We ran PBEsol with the coupling to phonons on Na2PdH3 (space group Immm) and found that its γ is 2.26 mJ/(mol K²).

When Li2Al5H (space group R-3m) is calculated with r²SCAN, the E_f is -0.1 eV/atom.

We ran r²SCAN on MnLiSe2 (space group P3m1) and found that its total magnetic moment per atom is 1.0 Bohr magnetons per atom.

When LaMnH9 (space group P-6m2) is calculated with GGA-PBEsol, the total magnetic moment per atom is 0.1 Bohr magnetons per atom.

When ThAu2 (space group P6/mmm) is calculated with r²SCAN, the crystal density is 15.24 g/cc, the formation energy ΔEcp relative to the most competing phases is -62 meV atom⁻¹, the E_coh per atom is 5.04 eV/atom and the N(EF) is 0.53 per eV per atom.

When (H3O)PbI3 (space group P63) is calculated with r²SCAN, the theoretical energy band gap is 3.6 eV.

When K3Si3B2O10Cl (space group P1) is calculated with r²SCAN, the volume per atom is 14 Å³ per atom.

When MoTiH3 (space group Cmme) is calculated with r²SCAN (remark: the magnetic order is undecided), the maximum local magnetic moment is 0.12 μ_B, the volume magnetization μ0M is 0.06 T, the absolute DOS spin polarization at EF is 0.0 % and the energy of the lowest non-ferromagnetic order relative to the ferromagnetic state is 2 meV per magnetic atom.